DFT results

Sr3CuSn3 in P-1, Ba substituting for Sr (14-fold site), 1 in 12 / r²SCAN+D3(BJ)-ATM / density of electronic states g(E) within roughly 0.4 eV on either side of the Fermi level 0.323 states/eV per atom
monoclinic Pt<sub>4</sub>S<sub>3</sub>Se<sub>5</sub> in Pm, No. 6, isolated sheet, 2L / HSE06+D3 (remark: doubtful) / CBM depth below vacuum 4.38 eV